First-principles data

Within HSE06 on r²SCAN+rVV10 geometries, polar orthorhombic (Pca21) ZrO2 with Gd on 12.5% of the cation sites and compensating vacancies on 3.12% of the O sites (clamped to the polar phase's (111) plane at +2% biaxial strain, in its own lowest orientation, one quasi-random Zr28Gd4O62 cell) (remark: not checked against measurements; the polar phase is strongly distorted; a more distorted form of the stress-free polar phase is lower; the best-oriented polar phase is strongly distorted; 4f levels left out) is found to have an E_HOMO − E_HOMO(polar Pca2_1 film), anion-aligned of 0.00 eV and a conduction-band-minimum shift from the polar Pca21 film's value, anion-aligned of 0.00 eV.

Within DD-RSH-CAM, gold at the aluminum position in zinc blende aluminum phosphide (F-43m) (remark: spin-orbit coupling matters here, and is left out; less sure for a partly filled d or f shell) is found to have a (+/0) defect level above the top of the valence band of 0.29 eV, a (+/0) defect level below the bottom of the conduction band of 2.20 eV, a (0/-) defect level above the top of the valence band of 1.12 eV, a (0/-) defect level below the bottom of the conduction band of 1.37 eV, a (-/2-) defect level above the top of the valence band of 1.70 eV and a (-/2-) defect level below the bottom of the conduction band of 0.78 eV.

Within r²SCAN+rVV10//rev-vdW-DF2, RuH(PF3)2* → RuH(PF3)* + PF3* on Al/Ru-terminated RuAl(110) (remark: this method puts whole depositions too far uphill; a ligand is bound by another atom than usual; the slab's lower magnetic state isn't used) is found to have a reaction energy with each species adsorbed separately of -0.77 eV.

indium arsenide (InAs) (F-43m) (in shear on (110) along [001], other stresses relaxed) was studied in GGA-PBEsol, where its true shear stress τ at γ = 21% equals 6.87 GPa, its true shear stress τ at γ = 24.5% equals 7.67 GPa, its true shear stress τ at γ = 25.7% equals 7.80 GPa, its true shear stress τ at γ = 26.2% equals 7.82 GPa and its true shear stress τ at γ = 26.7% equals 7.73 GPa.

Within GGA-PBEsol, SiC (P63mc) (wurtzite structure, in tension along [2-1-10], other stresses relaxed) (remark: the same calculation in r2SCAN missed its lab check) is found to have an ideal tensile strength σ_ideal at the first Cauchy stress maximum of 58.1 GPa.

Chlorine at the sulfur position in tungstenite (tungsten disulfide) (P63/mmc) (net spin 0 μB at charge +1 and 1 μB at charge 0) was studied in DD-r²SCAN (remark: such values missed their lab check), where its E_rel (q = +1, from the q = 0 geometry) equals 0.36 eV, its Huang–Rhys factor in charge state +1, starting from the geometry of charge state 0 equals 13, its effective phonon energy at charge +1, +1/0 configuration coordinate equals 28 meV, its effective phonon energy at charge 0, +1/0 configuration coordinate equals 17 meV and its emission FWHM at 0 K for hole capture in charge state 0 equals 0.21 eV.

Within r²SCAN, a Zn atom (bonded to 5 O; 2.45 Å from the defect) at two interstitial H from a split H2 (charge 0; as one H on metal and a hydroxyl; the metals nearest to either H are Zn at 1.6 Å, Zn at 1.7 Å, Zn at 2.5 Å, Zn at 2.5 Å and In at 2.7 Å) in amorphous In-Zn-O with In:Zn = 1:3 (remark: such values missed their lab check; a learned potential made the glass; includes a lasting rearrangement of the glass) is found to have a C_Q(⁶⁷Zn) of 13.2 MHz and an electric field gradient asymmetry parameter of 0.47.

Within HSE, O_i in the interfacial region of Si2N2O on Si(001) (0.3 Å into the Si from interface 2, bonded to 2 Si at charge 0, bonded to 2 Si at charge -2) (remark: one site in one model; shallow levels aren't counted) is found to have a most stable charge state over the full Si bandgap of 0.00 e.

Within r²SCAN+rVV10, the reaction GaCl3(g) → GaCl2* + Cl* (dissociative adsorption; GaCl2 goes to the Ge rest atom and Cl to the Ge adatom) at an adatom and the nearest rest atom (bare Ge and bare Ge) on clean Ge(111)-2×2 with adatoms (1.66 nm² cell) (remark: not checked against measurements) is found to have an E_ads of the unreacted molecule (negative = bound) of -1.83 eV and an E_rxn (product vs. separated reactants) of -1.48 eV.

Within r²SCAN, Ar bound to the C vacancy in titanium carbide (TiC) (Fm-3m) (remark: not checked against measurements; the lowest interstitial has a host atom off its site, which may take a high barrier to reach) is found to have a log₁₀ cv for 50% Ar trapping at 100 °C (cv in vacancies per host atom) of -53.7, a log₁₀ cv for 50% Ar trapping at 400 °C (cv in vacancies per host atom) of -29.3 and a log₁₀ cv for 50% Ar trapping at 800 °C (cv in vacancies per host atom) of -17.8.

An O atom (neighbours Zn at 1.92 Å (which has 4 O), Zn at 2.00 Å (4 O), Ga at 2.04 Å (5 O), Ga at 2.05 Å (5 O); 3.74 Å from the defect) at interstitial H (charge -1; as H on metal; nearest metals Ga at 1.5 Å, Ga at 2.6 Å, Ga at 2.8 Å, Ga at 3.1 Å and Zn at 3.1 Å) in amorphous Ga-Zn oxide (Ga:Zn = 2:1) was studied in r²SCAN (remark: not checked against measurements; a learned potential made the glass; usually not the lowest form at this charge; includes a lasting rearrangement of the glass; without the cell's charged background, about 0.2 eV higher per unit of positive charge; with the core hole its sign may differ), where its O 1s BE shift (initial state only) vs. mean O BE of the defect-free film equals -0.09 eV and its ΔEB(O 1s, initial state) with respect to the same site in the defect-free cell equals -0.59 eV.

Within r²SCAN ΔSCF on r²SCAN+rVV10 geometries, a Cl atom (in BCl2; bonded to B, and to Cu of the surface) of the adsorbed product of the step BCl3 → BCl2* + Cl* on clean (111) surface of copper (coverage 1.14 per nm²) (remark: its lab check passed, but had no case like this; the product may have lower forms) is found to have a Cl 2p3/2 BE (vs. EF, one-point calibration to experiment) of 199.09 eV.